First-principles data

Crystal  Symmetry  System  Functional  Remark  Surface energy [J/m²]
NaTi5Te10  P-1  (0 1 -1)-oriented surface, another cut of the same face  r2SCAN+rVV10  -  0.22
Mg7Au2In  I4/mmm  (1 1 4)-oriented surface  r²SCAN  -  0.82
Li2CaSiO4  I-42m  (101) surface  r²SCAN  -  1.17
VFe2B4  Immm  (1 1 4)-oriented surface  r²SCAN  -  2.59
AgCu2AsSe4  I-42m  (112) surface  r2SCAN+rVV10  -  0.46
YMoN3  C2/c  (110) surface  r²SCAN  perhaps lowered by a distortion  1.32
SnGe4Te4S  R3m  (0001)-oriented surface  r2SCAN+rVV10  may be polar  0.43
CaBe8Cd7Sn16P32  P-4  (211) surface  r²SCAN  may be polar  0.87
ZrIn  P4/mmm  (2 1 1)-oriented surface  r2SCAN+rVV10  -  1.70
Ti2NbSi  Cmcm  (0 4 1)-oriented surface  r²SCAN  -  2.41
Be2Ge2AsP3  C2  (4 0 -1)-oriented surface  r2SCAN+rVV10  -  1.31
tungsten tetraboride (WB4)  P63/mmc  (10-12)-oriented surface  r2SCAN+rVV10  -  3.72
Ba3CeRu2O9  P63/mmc  (10-10) surface  r²SCAN  -  1.22
Zr5Bi  P-62m  (21-31)-oriented surface  r²SCAN  -  1.36
SmZrPt6  Fm-3m  (3 3 1)-oriented surface  r²SCAN  -  2.00
Mg7Sc16CrO32  P-43m  (110) surface  r²SCAN  -  1.71
L12 Fe3Al  Pm-3m  (111) surface  r²SCAN  -  2.20
Ca3Al2As4  C2/c  (1 0 1)-oriented surface  r2SCAN+rVV10  -  0.69
LaNiBN  P4/nmm  (1 1 0)-oriented surface, NSP calculation  r²SCAN  -  1.17
Nb3GaC2  P63/mmc  (10-12)-oriented surface  r²SCAN  -  2.30
monoclinic lanthanum tantalate  -  (0 1 2)-oriented surface  r²SCAN  -  0.93
Er2Co2Sn  Cmmm  (010) surface  r²SCAN  -  1.31
Sc8As4Se3  C2/m  (0 0 1)-oriented surface  r²SCAN  -  0.65
Zr3Al  Pm-3m  (110) surface  r²SCAN  -  1.97